| crystal | case | method | remark | nuclear quadrupole coupling constant C_Q of ¹⁷O [MHz] | asymmetry ηQ of the quadrupole coupling tensor |
|---|---|---|---|---|---|
| low-density a-InGaZnO4 (ρ = 5.24 g/cm³) | O atom (bonded to 3 Ga; 3.61 Å from the defect) at interstitial H (charge -1; as a hydroxyl; nearest metals In at 2.6 Å, Zn at 2.6 Å, Ga at 3.0 Å, Ga at 3.0 Å and Ga at 3.1 Å) | DFT (r2SCAN) | such values missed their lab check; a learned potential made the glass; metals trap two of the electrons, and in HSE06 such forms are almost never as stable as charge +1 | 5.94 | 0.28 |